Compound	Space group	System	Method	Remark	Result
*CH2CHCCH2 → *CH2CHCCH + *H over Ir(211)	-	-	optB88-vdW//rev-vdW-DF2	the same calculation in rev-vdW-DF2 missed its lab check	forward barrier Ea,fwd, referenced to the adsorbed reactant 0.68 eV
a-InGaZnO4 model prepared by cooling at 3 K/ps	-	Zn atom (bonded to 4 O at 1.94 to 1.97 Å), defect-free, quenched sample 2	HSE06 on r2SCAN geometries	such values missed their lab check; a learned potential made the glass	⁶⁷Zn quadrupole coupling C_Q (eQV_zz/h) -13.5 MHz
gas-phase dissociative electron attachment e⁻ + As(vinyl)2 → As(vinyl)⁻ + C2H3	-	-	B2GP-PLYP-D3(BJ)//ωB97X-D3(BJ)	not checked against measurements	thermodynamic threshold energy at 0 K 2.03 eV
amorphous HfO2 surface with an OH density of 6.7 nm⁻²	-	reaction Ru(tmm)(CO)3 → Ru(tmm)(CO)2* + CO (Ru(tmm)(CO)3 = tricarbonyl(trimethylenemethane)ruthenium) at a full inhibitor layer of (dimethylamino)trimethylsilane (bound by SiMe3(NMe2) + H* → SiC3H9* + C2H7N; 2.5 per nm²), less one molecule per cell,, 1.19 nm² cell, gas at 10 Pa	transition-state theory on rev-vdW-DF2//r2SCAN+rVV10	not checked against measurements; one patch of a glass that a learned potential made; with estimated vibrations	kB T² d ln k_des/dT for the gaseous product at 250 °C 0.20 eV; log10 of the desorption rate constant of the gaseous product in s⁻¹ at 250 °C 11.9
SbMe3 adsorbed on hydroxylated α-Al2O3(0001), with 15.3 bridging OH per nm²	-	coverage 0.73 per nm², intact	ωB97M-V//r2SCAN+rVV10	not checked against measurements	energy of adsorption, negative when adsorption is favorable -0.60 eV
elemental silicon (Si)	-	(Sb_Si + N_i) complex, charge +2, atom: Si with 1 N at 1.75 Å, 2 Si at 2.32 Å and 1 Sb at 2.69 Å, 1.7 Å from the defect	PBEsol ΔSCF on r2SCAN geometries	such values missed their lab check; one k-point can split like atoms by about 0.3 eV; the frozen core may make Si's shifts 10 to 20% too large	Si 2p core-level shift relative to the perfect crystal 1.52 eV
4H-SiC(0001), with one H on each top Si atom, after adsorbing 4.1 HF per nm²	-	reaction HF(g) → HF(surface, split or whole), 0.98 nm² cell	RPBE//r2SCAN+rVV10	r2SCAN+rVV10 missed its lab check on metals; a rebuilt layer, which a real surface needn't reach; on the hexagonally stacked one of this polytype's two terraces	average reaction energy from zero to this coverage -0.68 eV; mean reaction energy between 3.1 nm⁻² and this coverage -0.68 eV
scission of the Si-N bond of SiF3-NH2 (a Si3N4 model cluster) by OH⁻ in aqueous solution	-	3 further explicit waters, etchant at 1 mol/L, associative path	DLPNO-CCSD(T)/CBS//B3LYP-D4 plus ωB97M-V/SMD solvation	this method missed its lab check; the change with temperature is unreliable; ωB97M-V's Si-N barriers are far below those from measured etch rates	log10(k_Eyring/s⁻¹) per bond at 80 °C with 1 mol/L etchant 5.0
zinc(II) oxide (ZnO)	-	P_O, in its lowest form at each charge	DFT-HSE06	not checked against measurements	ΔEf (q = 0) at a hydrostatic volume change ΔV/V0 = -1.5% 190 meV; ΔEf (q = 0) at a hydrostatic volume change ΔV/V0 = +1.5% -186 meV; formation energy at -2% (001) biaxial strain relative to the unstrained crystal, q = 0 179 meV; formation energy at +2% (001) biaxial strain relative to the unstrained crystal, q = 0 -353 meV; formation energy at -1% strain under [100] uniaxial stress relative to the unstrained crystal, charge state 0, energetically most favourable orientation -3 meV; formation energy at +1% strain under [100] uniaxial stress relative to the unstrained crystal, charge state 0, energetically most favourable orientation -55 meV
bilayer of PtSSe (S-Pt-Se from the bottom) on H-MoTe2 in AbA CaB stacking	-	sites lettered from the bottom, anions in capitals, strained to a common lattice	DFT (LDA)	not checked against measurements	valence band maximum with respect to the top-surface vacuum level -4.794 eV; E_CBM − E_vac (top side) -4.393 eV
the reaction cyclo[C(CH2CH3)CH2CH2CHCHCH]* → cyclo[C(CH2CH3)CH2CHCHCHCH]* + H* on Mo(111)	-	-	RPBE//rev-vdW-DF2	not checked against measurements	reaction energy with each species adsorbed separately -0.17 eV
Ta(NtBu)(NEtMe)3 adsorbed on α-cristobalite SiO2(101) with 4.9 single silanols per nm²	-	coverage 0.61 per nm², intact	r2SCAN+rVV10	-	shortest H···N hydrogen-bond distance (surface O-H donor) 1.65 Å; largest Δr(Ta–N) upon adsorption 0.080 Å; largest Δr(C–N) upon adsorption 0.018 Å
Ru(0001), with a quarter layer of O in hcp hollows (2×2)	-	F atom (bonded to Ru of the surface) of adsorbed atomic F, coverage 0.99 per nm²	RPBE ΔSCF on r2SCAN+rVV10 geometries	not checked against measurements	F 1s XPS chemical shift referenced to F bonded to H in the free HF molecule after addition of the adsorbate-free surface's work function -7.20 eV
bare Cu(111)	-	ordered monolayer of the thiol C2H6S (R-SH → RS* + ½ H2, R = ethyl), 5.21 molecules per nm², 2 per cell	rev-vdW-DF2	not checked against measurements	substrate workfunction (WF) before SAM deposition 5.07 eV
metallic rhodium (Rh)	Fm-3m, No. 225	in tension along [110], other stresses relaxed	DFT-r2SCAN	-	shortest Rh–Rh bond length at peak stress among bonds present in the unstrained crystal 2.66 Å; maximum Rh-Rh distance at maximum stress among pairs that are neighbors at zero strain 2.96 Å
gaseous B(O)Me	-	name: methyloxoboron	ωB97M-V without VV10//ωB97X-D3(BJ)	not checked against measurements	average static electronic dipole polarizability 4.27 Å³